First-principles data

r²SCAN+rVV10 gives monoclinic Ta$_2$Cs$_3$AsS$_{11}$ (P2$_1$/c, no. 14) a nearest neighbours (S–S) of 2.07 Å, a nearest neighbours (Ta–S) of 2.22 Å, a nearest neighbours (As–S) of 2.23 Å and a nearest neighbours (Cs–S) of 3.38 Å.
r²SCAN gives monoclinic Zn$_6$Ru$_2$Ge (C2/m, no. 12) an electrons per atom (filled shells, Ge 4p) of 3.1 and a band centre from the Fermi level (filled shells, Ge 4p) of -4.84 eV.
r²SCAN gives PdPt12In3 (P4/mmm) an elastic constant (C11) of 284 GPa, an elastic constant (C12) of 194 GPa, an elastic constant (C13) of 197 GPa, an elastic constant (C33) of 290 GPa, an elastic constant (C44) of 74.9 GPa and an elastic constant (C66) of 74.7 GPa.
HSE06 predicts that triclinic C$_{17}$H$_{15}$ClCuN$_2$O$_2$ (P$\bar{1}$, no. 2) has a calculated least direct gap of 2.83 eV.
r²SCAN predicts that trigonal RuMnTlO$_6$ (P312, no. 149) has an electrons per atom (filled shells, Ru 4d) of 5.5, a band centre from the valence band top (filled shells, Ru 4d) of -4.13 eV, an electrons per atom (filled shells, O 2p) of 4.8 and a band centre from the valence band top (filled shells, O 2p) of -3.27 eV.
r²SCAN+rVV10 gives InPSe3S (#1) a distance to the next valence band of 0.51 eV.
r²SCAN predicts that the 99Ru Mössbauer spectrum of La4Ru2Ag (P1) has a mean isomer shift against Ru metal of 0.00 mm/s.
r²SCAN+U predicts that NiSO4 (Pmn21) has a calculated band gap of 4.02 eV.